First-principles data

Within GGA-PBE, CdZnSeTe [R3m] (-3.6% biaxial strain in the (10-10) plane, other dimensions held) is found to have a lowest optical phonon frequency at Γ (imaginary shown as negative) of 31.79 cm-1.
trigonal Te was studied in PBE+D3(BJ), where its lowest optical phonon frequency at Γ (imaginary shown as negative) equals 82.94 cm-1.
Within MACE-MPA-0+D3(BJ) (machine-learned potential), NaLiTaNbSe6 [R3, rhombohedral] is found to have a lowest optical phonon frequency at Γ (imaginary shown as negative) of 29.36 cm-1.
Within PET-MAD-S 1.6 (machine-learned potential), SrGa2 [P6/mmm, hexagonal] (-4.5% strain along [1-100], no Poisson relaxation) is found to have a lowest optical phonon frequency at Γ (imaginary shown as negative) of 92.93 cm-1.
Within PET-OMat-S (machine-learned potential), PbGeSSe [Pmm2] is found to have a lowest optical phonon frequency at Γ (imaginary shown as negative) of -98.48 cm-1.
TaNiAl2 [I4/mmm, tetragonal] was studied in PET-OMat-S (machine-learned potential), where its lowest optical phonon frequency at Γ (imaginary shown as negative) equals 40.55 cm-1.
Within PET-OMat-S (machine-learned potential), KHfAsCl2 [P-6m2, hexagonal] is found to have a lowest optical phonon frequency at Γ (imaginary shown as negative) of 67.47 cm-1.
GeSi2 [C2/m] (+1.5% biaxial strain in the (001) plane) was studied in GFN1-xTB (tight binding), where its lowest optical phonon frequency at Γ (imaginary shown as negative) equals 89.11 cm-1.
Within LDA, Ge2SSe [Pmm2, orthorhombic] is found to have a lowest optical phonon frequency at Γ (imaginary shown as negative) of -74.32 cm-1.
cubic WO3 (+2% biaxial strain parallel to (110)) was studied in GGA-PBE, where its lowest optical phonon frequency at Γ (imaginary shown as negative) equals -373.6 cm-1.
Within WC, FeSe [P63/mmc, hexagonal] (under 3 GPa) (remark: doubtful) is found to have a lowest optical phonon frequency at Γ (imaginary shown as negative) of 122.4 cm-1.
B2AsSb [P3m1, trigonal] (-1.6% biaxial strain parallel to (0001)) was studied in PW91, where its lowest optical phonon frequency at Γ (imaginary shown as negative) equals 106.8 cm-1.